Computed values

When a neutral Mo vacancy in WMoSeTe3 in P3m1 (24-atom cell) is calculated with rev-vdW-DF2, the avg. 1NN radial relaxation around the defect (+ outward, − inward) is -0.032 Å and the maximum host-atom displacement is 0.107 Å.
When a neutral Co antisite on the Ni site in Fe₃Co₂Ni intermetallic in P4/mmm (simulation box of 24 atoms) is calculated with LDA, the avg. 1NN radial relaxation around the defect (+ outward, − inward) is -0.002 Å and the maximum host-atom displacement is 0.023 Å.
When a neutral P vacancy (next to 4 Ga) in Ga2AlP2Sb in Imm2 (under -2.25% of biaxial strain in the (001) plane ({001} on the underlying tetragonal axes), 30-atom cell) is calculated with PBEsol, the avg. 1NN radial relaxation around the defect (+ outward, − inward) is -0.390 Å and the maximum host-atom displacement is 0.748 Å.
We ran PBEsol on a neutral vacant Ge site (6-fold site) in hafnium germanide (HfGe₂) in Cmcm (simulation box of 30 atoms) and found that its avg. 1NN radial relaxation around the defect (+ outward, − inward) is -0.093 Å and its maximum host-atom displacement is 0.368 Å.
We ran PBEsol on a neutral vacant N site (next to 4 Nb and 2 Ti) in titanium niobium nitride (Ti₂NbN₃) in I4/mmm (simulation box of 30 atoms) and found that its avg. 1NN radial relaxation around the defect (+ outward, − inward) is -0.050 Å and its maximum host-atom displacement is 0.075 Å.
We ran PBEsol on a neutral vacant Si site (next to 3 C) in CSi₃ in P3m1 (simulation box of 36 atoms) and found that its avg. 1NN radial relaxation around the defect (+ outward, − inward) is -0.002 Å and its maximum host-atom displacement is 2.084 Å.
We ran PBEsol on a neutral Co antisite on the Al site (site 1 of 2) in CoPt₂NiAl₄ intermetallic in Amm2 (32-atom supercell, +1.5% in-plane biaxial strain, (001)-oriented in the ordered crystal's frame) and found that its avg. 1NN radial relaxation around the defect (+ outward, − inward) is -0.009 Å and its maximum host-atom displacement is 0.115 Å.
When a neutral vacant Nb site (next to 1 C and 5 N) in Nb₅CN₄ in I4/m (simulation box of 30 atoms) is calculated with PBE, the avg. 1NN radial relaxation around the defect (+ outward, − inward) is -0.008 Å and the maximum host-atom displacement is 0.169 Å.
When a neutral Zr-on-V antisite in ZrTiVN3 in P3m1 (24-atom cell) is calculated with PBE, the avg. 1NN radial relaxation around the defect (+ outward, − inward) is 0.070 Å and the maximum host-atom displacement is 0.075 Å.
When a neutral Hf vacancy (site 3 of 3) in Hf5CN4 in R-3m (30-atom cell) is calculated with LDA, the avg. 1NN radial relaxation around the defect (+ outward, − inward) is 0.072 Å and the maximum host-atom displacement is 0.073 Å.
We ran PBE on a neutral Si vacancy (site 1 of 4) in CoNi3Si8 in C2/m (36-atom cell) and found that its avg. 1NN radial relaxation around the defect (+ outward, − inward) is 0.040 Å and its maximum host-atom displacement is 0.064 Å.
We ran r²SCAN on a neutral Te antisite on the Se site (site 2 of 2) in CsRbTeSe₄ in Cm (simulation box of 28 atoms) and found that its avg. 1NN radial relaxation around the defect (+ outward, − inward) is 0.092 Å and its maximum host-atom displacement is 0.135 Å.
When a neutral vacant Zn site in Ni₂Zn₂SbAs in P4mm (simulation box of 24 atoms) is calculated with PBEsol, the avg. 1NN radial relaxation around the defect (+ outward, − inward) is -0.066 Å and the maximum host-atom displacement is 0.222 Å.
When a neutral vacant Pb site in PbSi₃C₄ in Pmm2 (simulation box of 32 atoms) is calculated with PBEsol, the avg. 1NN radial relaxation around the defect (+ outward, − inward) is -0.210 Å and the maximum host-atom displacement is 0.823 Å.
We ran PBEsol on a neutral As vacancy in Ga4AsSb3 in R3m (32-atom cell) and found that its avg. 1NN radial relaxation around the defect (+ outward, − inward) is -0.325 Å and its maximum host-atom displacement is 1.152 Å.
When a neutral W vacancy (site 2 of 3) in W3MoS8 in Pmm2 (24-atom cell) is calculated with r2SCAN+D3(BJ), the avg. 1NN radial relaxation around the defect (+ outward, − inward) is 0.019 Å and the maximum host-atom displacement is 0.096 Å.
We ran PBE on a neutral Al antisite on the Sb site (site 3 of 3) in Ga₄AlAs₂Sb₃ in R3m (simulation box of 30 atoms) and found that its avg. 1NN radial relaxation around the defect (+ outward, − inward) is -0.129 Å and its maximum host-atom displacement is 0.146 Å.
We ran r²SCAN on a neutral vacant Th site in ThGeSe in I4/mmm (simulation box of 30 atoms) and found that its avg. 1NN radial relaxation around the defect (+ outward, − inward) is 0.033 Å and its maximum host-atom displacement is 0.127 Å.
We ran PBE on a neutral vacant Ti site in TiW intermetallic in Cmmm (simulation box of 32 atoms) and found that its avg. 1NN radial relaxation around the defect (+ outward, − inward) is -0.134 Å and its maximum host-atom displacement is 0.208 Å.
When a neutral vacant K site (9-fold site) in potassium cadmium phosphide (K₄CdP₂) in R3̄m (simulation box of 28 atoms) is calculated with r²SCAN, the avg. 1NN radial relaxation around the defect (+ outward, − inward) is -0.080 Å and the maximum host-atom displacement is 0.371 Å.
We ran PBE+D3(BJ) on a neutral vacant S site (next to 3 In) in rhombohedral ZnIn₂S₄ in R3m (simulation box of 28 atoms) and found that its avg. 1NN radial relaxation around the defect (+ outward, − inward) is -0.308 Å and its maximum host-atom displacement is 0.308 Å.
When a neutral vacant S site (next to 3 W) in NbWS₂Se₂ in P3m1 (simulation box of 24 atoms) is calculated with PBE+D3(BJ), the avg. 1NN radial relaxation around the defect (+ outward, − inward) is -0.036 Å and the maximum host-atom displacement is 0.041 Å.
We ran PBE on a neutral Si antisite on the W site in tungsten molybdenum silicide (WMoSi₂) in P6̄m2 (simulation box of 36 atoms) and found that its avg. 1NN radial relaxation around the defect (+ outward, − inward) is 0.034 Å and its maximum host-atom displacement is 0.438 Å.
We ran PBEsol on a neutral vacant Hf site in hafnium sulfide (Hf₂S) in P6₃/mmc (simulation box of 24 atoms) and found that its avg. 1NN radial relaxation around the defect (+ outward, − inward) is -0.005 Å and its maximum host-atom displacement is 0.069 Å.